optB88-vdW//rev-vdW-DF2 predicts that adsorbed Pt(CH3)(CO) on the Si-terminated (011) facet of PtSi (axes chosen so that b < a < c) (remark: the same calculation in rev-vdW-DF2 missed its lab check; a pose with a barely broken bond is lower; some starts fell apart, so it may be short-lived) has a formation energy relative to Pt(s), CH4(g), H2O(g) and H2(g) of 1.76 eV.

HISS gives O_i point defect near the interface of a-SiO2 on a-InGaZnO4 (6.2 Å into the amorphous InGaZnO4 from interface 2, bonded to 1 In + 1 O + 1 Zn at charge +2, bonded to 2 Ga + 1 In + 1 Zn at charge -2, Fermi level at the VBM of amorphous InGaZnO4, against O2 molecules) (remark: one site in one model; not checked against measurements) an E_f (q = +1) of -0.30 eV and an E_f (q = -1) of 4.34 eV.

DD-PBE0 gives oxygen interstitial in a-InGaZnO4 (at a site where it rests at charge 0 as a peroxide ion, with O bonded to Ga at 1.88 Å, Zn at 2.07 Å, and O bonded to Zn at 2.00 Å, Zn at 2.22 Å, Fermi level at the conduction band minimum, against ½O2) (remark: a learned potential made the glass; not checked against measurements, and a related check on crystals missed; a single hole may be bound too weakly; one site in one model) an E_f (q = -1) of 0.15 eV.

HISS gives N_O in amorphous In-Ga-Zn-O (In:Ga:Zn = 3:1:1) (at an O site originally bonded to Zn at 2.07 Å, In at 2.12 Å, In at 2.16 Å, In at 2.22 Å, Fermi level at the conduction band minimum, against ½N2 and ½O2) (remark: a learned potential made the glass; not checked against measurements, and a related check on crystals missed; a single hole may be bound too weakly; one site in one model) an E_f (q = 0) of 5.27 eV.

RPBE//rev-vdW-DF2 gives adsorbed CH2C(O)CHCO on Ru(10-11) (remark: the same calculation in rev-vdW-DF2 missed its lab check) a formation energy relative to CH4(g), H2O(g) and H2(g) of 5.26 eV.

optB88-vdW//rev-vdW-DF2 gives adsorbed CHCHCCHO on Cu(111) (remark: the same calculation in rev-vdW-DF2 missed its lab check) a formation energy relative to CH4(g), H2O(g) and H2(g) of 5.96 eV.

rev-vdW-DF2 gives adsorbed CH3CHCHC on Ni(111) (remark: this method missed its lab check) a formation energy with CH4(g) and H2(g) as reference states of 3.57 eV.

optB88-vdW//rev-vdW-DF2 gives SiClF2 on Ni-terminated δ-Ni2Si(100), axes b < a < c (remark: the same calculation in rev-vdW-DF2 missed its lab check) a formation energy w.r.t. HF(g) + SiH4(g) + HCl(g) + H2(g) of -4.85 eV.

r²SCAN+rVV10//rev-vdW-DF2 gives SiHCl2* on Si-terminated t-WSi2(112) (remark: the same calculation in rev-vdW-DF2 missed its lab check; some starts fell apart, so it may be short-lived) a formation energy relative to HCl(g), SiH4(g) and H2(g) of -2.79 eV.

HISS predicts that an O vacancy near the interface of amorphous ZrO2 on amorphous Al2O3 (5.2 Å into the amorphous Al2O3 from interface 2, at a site bonded to 3 Al, Fermi level at the VBM of amorphous ZrO2, against O2 molecules) (remark: one site in one model; not checked against measurements) has an E_f (q = +1) of 2.37 eV and an E_f (q = 0) of 6.60 eV.

DFT-r2SCAN gives fluorine substituting for oxygen in amorphous indium gallium oxide with In:Ga = 3:1 (mean over sites, Fermi level at the conduction band minimum, against ½F2 and ½O2) (remark: a learned potential made the glass; not checked against measurements; some sites trap no further electrons; some of its traps are shallow in r2SCAN, and may ionise in a larger cell) an E_f (q = -1) of 1.63 eV.

RPBE//rev-vdW-DF2 gives adsorbed CH3CHCH on Ir(111) (remark: the same calculation in rev-vdW-DF2 missed its lab check; some starts fell apart, so it may be short-lived) a formation energy with CH4(g) and H2(g) as reference states of 2.92 eV.